When SrIrIn4 in Pmma is calculated with r2SCAN, the nearest-neighbour Ir–In distance is 2.62 Å and the nearest-neighbour Sr–Ir distance is 3.20 Å.

We ran r²SCAN+rVV10 on CsSrLaBr6 in P-31c and found that its nearest-neighbour La–Br distance is 2.95 Å, its nearest-neighbour Sr–Br distance is 3.04 Å and its nearest-neighbour Cs–Br distance is 3.57 Å.

When Sc4C2F in R-3m is calculated with r2SCAN, the nearest-neighbour Sc–C distance is 2.21 Å and the nearest-neighbour Sc–F distance is 2.49 Å.

When NbIr in P4/mmm is calculated with r2SCAN, the nearest-neighbour Nb–Ir distance is 2.80 Å.

We ran r2SCAN on BaGd2Si3O10 in P21/m and found that its nearest-neighbour Si–O distance is 1.61 Å, its nearest-neighbour Gd–O distance is 2.24 Å and its nearest-neighbour Ba–O distance is 2.69 Å.

We ran r²SCAN+U on Cs2USCl5 in I4mm and found that its nearest-neighbour U–S distance is 2.39 Å, its nearest-neighbour U–Cl distance is 2.60 Å and its nearest-neighbour Cs–Cl distance is 3.76 Å.

When RbBa2CrCl8 in P-1 is calculated with r²SCAN+U+rVV10, the nearest-neighbour Cr–Cl distance is 2.34 Å, the nearest-neighbour Ba–Cl distance is 2.96 Å and the nearest-neighbour Rb–Cl distance is 3.23 Å.

When Y6AgSe5 in C2/m is calculated with r2SCAN, the nearest-neighbour Ag–Y distance is 2.87 Å and the nearest-neighbour Y–Se distance is 2.89 Å.

We ran r²SCAN+rVV10 on KLaHg2Cl8 in P-1 and found that its nearest-neighbour Hg–Cl distance is 2.38 Å, its nearest-neighbour La–Cl distance is 2.73 Å and its nearest-neighbour K–Cl distance is 3.02 Å.

We ran r2SCAN on LaMgMnGe2 in I-4m2 and found that its NN Ge–Ge separation is 2.59 Å, its nearest-neighbour Mg–Ge distance is 2.64 Å, its nearest-neighbour Mn–Ge distance is 2.64 Å and its nearest-neighbour La–Ge distance is 3.30 Å.

When TaRhAuZn in P4mm is calculated with r2SCAN, the nearest-neighbour Rh–Zn distance is 2.60 Å, the nearest-neighbour Ta–Rh distance is 2.73 Å and the nearest-neighbour Au–Zn distance is 2.75 Å.

We ran r²SCAN+rVV10 on Cs2In6Ge3Te14 in P-3m1 and found that its NN Ge–Ge separation is 2.44 Å, its nearest-neighbour Ge–Te distance is 2.59 Å, its nearest-neighbour In–Te distance is 2.78 Å and its nearest-neighbour Cs–Te distance is 4.31 Å.